## bixbyite In2O3 (Ia-3), Cr on In's site, charge 0, spin 3/2, on the In site with 6 O at a mean 2.18 Å, about S6 symmetry
HSE06 results
total chromium spin population: 2.92 electrons
total indium spin population: 0.04 electrons
total oxygen spin population: 0.05 electrons